Computed values

ordered Mg0.5Cd0.5S (space group P3m1, No. 156) by DFT-PBEsol => energy relative to the P-4m2 structure -1.32 meV/atom
chalcopyrite Ga0.5Al0.5N by DFT-r2SCAN => energy relative to the P-4m2 structure -2.51 meV/atom